{"compound": "amorphous SiO₂ with a surface OH density of 4.1 nm⁻²", "system": "band of the C-C stretch of CH bonded to two C and Hf (one mode per cell) at the reacting site before the step O-H* + (O)2Hf(C5H5)(NMe2)* → (O)3Hf(C5H5)* + HNMe2 (earlier: HfCp(NMe2)3 binds at O-H and loses NMe2 as HNMe2, then the grafted group loses NMe2 as HNMe2 to another O-H), lateral cell size 1.5 nm²", "method": "rev-vdW-DF2", "remark": "such values missed their lab check in r2SCAN+rVV10; one small patch, and a learned potential made the glass", "harm. freq. [cm-1]": 1123}